First-principles data

ωB97X-D3(BJ) predicts that the reactant complex of the gas-phase protolysis Ir(CH2CHCHCH2)Cp + HCl → Ir(CH2CHCHCH2)Cl + CpH (spin multiplicity 1) has a Ir-C distance (bond that the reaction breaks) of 2.20 Å, a Ir-C Mayer bond order (bond that the reaction breaks) of 2.13, a H-Cl distance (bond that the reaction breaks) of 1.32 Å, a H-Cl Mayer bond order (bond that the reaction breaks) of 0.86, a Ir-Cl distance (bond that the reaction forms) of 3.69 Å and a Ir-Cl Mayer bond order (bond that the reaction forms) of 0.04.